Task: estimate the DD-RSH-CAM result for In_As in arsenic(III) selenide (No. 12) (4i Wyckoff site, 6 Se neighbours, mean distance 2.68 Å) (remark: this charge state isn't settled).
Answer: d_min(In–Se), q = 0 2.69 Å, In displacement from the ideal lattice site, charge state 0 0.05 Å, d_min(In–Se), q = -2 2.72 Å and In displacement from the ideal lattice site, charge state -2 0.21 Å